LiBaSn3 in #119 | r²SCAN | net spin moment 0.00 μB/atom